According to HISS, C_N near the Si3N4/GaN polar-face interfaces (d = 3.9 Å into GaN, interface 1: Ga-polar GaN(0001)/Si3N4) (remark: one site in one model; the same calculation in HSE06 missed its lab check) has an ε(0/-1) − E_VBM, GaN of 1.26 eV.